DFT results

We ran r2SCAN+rVV10 with HSE06 band edges on silver(001) on a rock salt-structured lithium chloride (001) substrate and found that its φ_Bn is 3.44 eV.
When a niobium nitride (100) contact to WSSe monolayer (S side down) is calculated with r2SCAN+rVV10 with HSE06 band edges (remark: this method failed a lab check: a barrier's change between two contacts, against spectra), the φ_Bn is 0.430 eV and the φ_Bp is 1.50 eV.
We ran r2SCAN+rVV10 with HSE06 band edges on the face-centered cubic silver(111)/hexagonal scandium oxysulfide (0001) interface (remark: this method failed a lab check: a barrier's change between two metals on one substrate) and found that its φ_Bn is 0.964 eV and its φ_Bp is 2.28 eV.
We ran r2SCAN+rVV10 with HSE06 band edges on the WC-type molybdenum phosphide (10-11)/orthorhombic silver metasilicate (011) interface (remark: this method failed a lab check: a barrier's change between two metals on one substrate) and found that its φ_Bn is 0.255 eV and its φ_Bp is 1.76 eV.
We ran r2SCAN+rVV10 with HSE06 band edges on monolayer HfS2 on Ti(0001) (remark: the sheet didn't stay whole; this method failed a lab check: a barrier's change between two contacts, against spectra) and found that its φ_Bn is 0.604 eV and its φ_Bp is 1.45 eV.
We ran r2SCAN+rVV10 with HSE06 band edges on a titanium nitride (110) contact to tin monosulfide monolayer (remark: the sheet didn't stay whole; this method failed a lab check: a barrier's change between two contacts, against spectra) and found that its φ_Bn is 1.25 eV and its φ_Bp is 0.889 eV.
When Fm-3m TiN(100) on C2/m As2Te3(001) is calculated with r2SCAN+rVV10 with HSE06 band edges (remark: this method failed a lab check: a barrier's change between two metals on one substrate), the φ_Bn is 0.412 eV and the φ_Bp is 0.253 eV.
When the α-Al(110)/triclinic Te₃SeO₈(001) interface is calculated with r2SCAN+rVV10 with HSE06 band edges (remark: this method failed a lab check: a barrier's change between two metals on one substrate), the φ_Bn is 0.712 eV and the φ_Bp is 3.20 eV.
We ran r2SCAN+rVV10 with HSE06 band edges on the cubic calcium(111)/rhombohedral magnesium cyanamide (01-12) interface (remark: this method failed a lab check: a barrier's change between two metals on one substrate) and found that its φ_Bn is 1.15 eV and its φ_Bp is 3.88 eV.
We ran r2SCAN+rVV10 with HSE06 band edges on Cu(111) on LiNbO3(11−20) (lithium niobate structure) and found that its φ_Bn is 0.743 eV.
When the cubic YIr₂(100)/orthorhombic antimony trisulfide (100) interface is calculated with r2SCAN+rVV10 with HSE06 band edges (remark: this method failed a lab check: a barrier's change between two metals on one substrate), the φ_Bn is 0.983 eV and the φ_Bp is 0.802 eV.
We ran r2SCAN with HSE06 band edges on potassium/gallium antimonide (100) (remark: this method failed a lab check: a barrier's change between two contacts on one III–V crystal; this method failed a lab check: a barrier's change between two nitrides or other such compounds on Si or Ge) and found that its φ_Bn is -0.00264 eV and its φ_Bp is 0.540 eV.
We ran r2SCAN+rVV10 with HSE06 band edges on the L10 platinum manganese (001)/cubic zinc gallate (100) interface (remark: this method failed a lab check: a barrier's change between two metals on one substrate) and found that its φ_Bn is 1.02 eV and its φ_Bp is 3.40 eV.
When Cr on Cd2SeTe(110) is calculated with r2SCAN with HSE06 band edges (remark: this method failed a lab check: a barrier's change between two contacts on one III–V crystal; this method failed a lab check: a barrier's change between two nitrides or other such compounds on Si or Ge), the φ_Bn is -0.403 eV and the φ_Bp is 1.50 eV.
When the cubic hafnium carbide (100)/zircon-type hafnium silicate (110) interface is calculated with r2SCAN+rVV10 with HSE06 band edges (remark: this method failed a lab check: a barrier's change between two metals on one substrate), the φ_Bn is 2.44 eV and the φ_Bp is 4.85 eV.
We ran r2SCAN+rVV10 with HSE06 band edges on the tetragonal ditungsten boride (001)/chalcopyrite magnesium germanium phosphide (001) interface (remark: this method failed a lab check: a barrier's change between two metals on one substrate) and found that its φ_Bn is 1.21 eV and its φ_Bp is 0.875 eV.
We ran r2SCAN+rVV10 with HSE06 band edges on the L12 VRh₃(100)/rock-salt cadmium oxide (100) interface (remark: this method failed a lab check: a barrier's change between two metals on one substrate) and found that its φ_Bn is -1.42 eV and its φ_Bp is 2.29 eV.
When the hexagonal Ti₂AlC(0001)/tetragonal NaMgAs(001) interface is calculated with r2SCAN+rVV10 with HSE06 band edges (remark: this method failed a lab check: a barrier's change between two metals on one substrate), the φ_Bn is -0.160 eV and the φ_Bp is 1.92 eV.
When a vanadium disulfide contact to zirconium disulfide monolayer is calculated with r2SCAN+rVV10 with HSE06 band edges (remark: this method failed a lab check: a barrier's change between two contacts, against spectra), the φ_Bn is 0.586 eV and the φ_Bp is 1.40 eV.
In the lab, Ru on ZnO shows a Schottky barrier for electrons of 0.76 eV (film). We ran r2SCAN+rVV10 with HSE06 band edges on ruthenium(0001) on a wurtzite-structured zinc oxide (10−10) substrate and found that its φ_Bn is 0.264 eV.
When Fd-3m LiGa(110) on I41/amd HfSiO4(100) is calculated with r2SCAN+rVV10 with HSE06 band edges (remark: this method failed a lab check: a barrier's change between two metals on one substrate), the φ_Bn is 2.13 eV and the φ_Bp is 5.16 eV.
When the monoclinic molybdenum dioxide (010)/tetragonal BaHfN₂(001) interface is calculated with r2SCAN+rVV10 with HSE06 band edges (remark: this method failed a lab check: a barrier's change between two metals on one substrate), the φ_Bn is 1.80 eV and the φ_Bp is 0.338 eV.
We ran r2SCAN+rVV10 with HSE06 band edges on the hexagonal SrPd₅(10-10)/rhombohedral KHoS₂(10-14) interface (remark: this method failed a lab check: a barrier's change between two metals on one substrate; 4f levels left out) and found that its φ_Bn is 1.59 eV and its φ_Bp is 1.59 eV.
We ran r2SCAN+rVV10 with HSE06 band edges on iron(110) on a gallium oxide (010) (β-gallia type) substrate and found that its φ_Bn is 0.895 eV.
When the CsCl-type thorium monotelluride (111)/cubic hafnium oxide (111) interface is calculated with r2SCAN+rVV10 with HSE06 band edges (remark: this method failed a lab check: a barrier's change between two metals on one substrate), the φ_Bn is 0.389 eV and the φ_Bp is 5.04 eV.
When palladium(111) on a spinel-structured zinc gallate (001) substrate is calculated with r2SCAN+rVV10 with HSE06 band edges, the φ_Bn is 1.67 eV.
When the cubic vanadium dihydride (111)/rhombohedral nickel chloride (0001) interface is calculated with r2SCAN+rVV10 with HSE06 band edges (remark: this method failed a lab check: a barrier's change between two metals on one substrate), the φ_Bn is 1.19 eV and the φ_Bp is 3.05 eV.
We ran r2SCAN+rVV10 with HSE06 band edges on the B2 VTc(110)/pyroxene-type BiGaO₃(001) interface (remark: this method failed a lab check: a barrier's change between two metals on one substrate) and found that its φ_Bn is 0.772 eV and its φ_Bp is 2.17 eV.
When cobalt(0001) on an antifluorite-structured lithium oxide (110) substrate is calculated with r2SCAN+rVV10 with HSE06 band edges, the φ_Bn is 3.39 eV.
When the AlB2-type yttrium disilicide (10-10)/rock-salt neodymium nitride (100) interface is calculated with r2SCAN+rVV10 with HSE06 band edges (remark: this method failed a lab check: a barrier's change between two metals on one substrate; 4f levels left out), the φ_Bn is -0.263 eV and the φ_Bp is 0.758 eV.
When Fm-3m Al(100) on P-3m1 MgBe2N2(10-11) is calculated with r2SCAN+rVV10 with HSE06 band edges (remark: this method failed a lab check: a barrier's change between two metals on one substrate), the φ_Bn is 3.32 eV and the φ_Bp is 2.10 eV.
Experiment gives Yb on GaAs a Schottky barrier for electrons of 0.67 eV (film, 1e+16 carriers per cm³, MOCVD-grown GaAs, metal deposited in UHV, I-V). When Yb on GaAs(001) is calculated with r2SCAN with HSE06 band edges (remark: this method failed a lab check: a barrier's change between two contacts on one III–V crystal; this method failed a lab check: a barrier's change between two nitrides or other such compounds on Si or Ge), the φ_Bn is 0.0408 eV and the φ_Bp is 1.18 eV.